[r2SCAN+rVV10//rev-vdW-DF2] Al(N(CH3)2)(C2H5)2 adsorbed on Al-terminated Al3Ta(110) (remark: the same calculation in rev-vdW-DF2 missed its lab check on binding energies; some starts fell apart, so it may be short-lived): harmonic ΔG_ads at 200 °C, 10 Pa = -0.76 eV, harmonic ΔG_ads at 300 °C, 10 Pa = -0.44 eV, harmonic ΔG_ads at 400 °C, 10 Pa = -0.12 eV